Zn6Se5O [Pm, no. 6] by DFT-PBEsol → formation energy -0.7 eV per atom
PbSi6C [P3m1, no. 156] by DFT (LDA) → formation energy 0.4 eV per atom
BeZn5S4Se2 [P3m1, no. 156] by DFT-PBEsol → formation energy -0.8 eV per atom
Al5As3O3 [Pmm2, no. 25] by DFT-PBEsol → formation energy -1.3 eV per atom
La2AuAl7 [P-4m2, no. 115] by MACE-MPA-0 (machine-learned potential) → formation energy -0.5 eV per atom
Ga3AlP2As2 [Pmm2] by DFT-PBEsol → formation energy -0.4 eV per atom
ScAuS2 [P3m1] by DFT-PBEsol → formation energy -1.1 eV per atom
LaOsSi3 [I4mm, no. 107] by PET-MAD-S 1.6 (machine-learned potential) → formation energy -0.7 eV per atom
ZrAlSe [P4/nmm, no. 129] by MACE-MPA-0 (machine-learned potential) → formation energy -0.9 eV per atom
In5GaSb6 [C222, no. 21] by AM05 (remark: doubtful: it includes the strain energy of another functional's geometry) → formation energy -0.1 eV per atom
HgZn5Te6 [P3m1, no. 156] by WC → formation energy -0.3 eV per atom
YTiO [P4/nmm, no. 129] by rSCAN (remark: doubtful: it includes the strain energy of another functional's geometry) → formation energy -2.1 eV per atom
Cs3LaY2S6 [Cm] by DFT-PBEsol → formation energy -1.9 eV per atom
TiRh2Zn [Fm-3m, no. 225] by DFT-PBEsol → formation energy -0.8 eV per atom
quaternary Heusler MnCoNiSn [F-43m] by r2SCAN+rVV10 → formation energy -0.3 eV per atom
KNbO2 [R3m, no. 160] by vdW-DF-cx → formation energy -2.4 eV per atom